Computed values

## ordered AlP0.5As0.25Sb0.25 [R3m]
PET-OMat-S (machine-learned potential) results
average volume per atom: 24 Å^3/atom

## Y2O3, (100) film, about 11 Å thick, with Se for the outermost O
DFT (PBEsol) results
ionisation energy: 4.7 eV

## Fe2CoCu(110) [Pmmm], 6.0 Å film
DFT-LDA results
remark: doubtful
density of states N(E) averaged over approximately EF ± 0.2 eV: 1.225 states/eV per atom
degree of spin polarisation around EF: -51.05 %

## K2O(0001) [P-3], 4.5 Å film
PBE+D3(BJ) results
CBM depth below vacuum: 1.1 eV

## WCr2Si6 [C222], (001) surface, 6.4 Å film
DFT (PBEsol) results
remark: doubtful
mean nearest-neighbor separation: 2.457 Å
film thickness t from the outermost nuclear positions: 4.473 Å
closest atom–atom distance: 2.346 Å

## ordered AlAs0.75Sb0.25 [Pmm2]
r2SCAN meta-GGA results
enthalpy of formation: -0.5 eV/atom

## monoclinic NaOH [P21/m]
SevenNet-0 (machine-learned potential) results
remark: doubtful
enthalpy of formation: -1.4 eV/atom
measured: NaOH (rhombic, Cmcm): formation enthalpy -425 kJ/mol, or -1.47 eV/atom (298 K)

## Cd2HgF6 [Immm]
DFT (PBEsol) results
bulk modulus B: 106 GPa

## MoSeTe [Cm], sheet, 2 layers
DFT-LDA results
remark: doubtful
electron band mass: 0.62 m₀

## Ti2AgIn(110) [P4mm], 9.3 Å film
RPBE results
E_vac − EF: 3.9 eV

## TiGaCl6, sheet
DFT (PBEsol) results
maximum local spin moment: 0.708 μ_B

## HfSiC2(11-20) [R3m], 8.2 Å film
PBE0@PBE results
CBM depth below vacuum: 2.4 eV

## GeSb2Se4 [R3m]
rVV10 results
unit cell dimension a: 4.088 Å
lattice constant c: 39.50 Å

## InN(110) [F-43m], 8.9 Å film
HSE06 hybrid DFT results
CBM depth below vacuum: 4.7 eV
measured: InN (P63mc): electron affinity 5.8 eV (approximate)

## Cd2PI [P3m1]
DFT (PBEsol) results
average volume per atom: 31 Å^3/atom

## Cu3P [P-3c1], neutral copper vacancy (next to 3 P), 24-atom cell
DFT (PBE) results
density of states N(E) averaged over approximately EF ± 0.4 eV: 0.186 states/eV per atom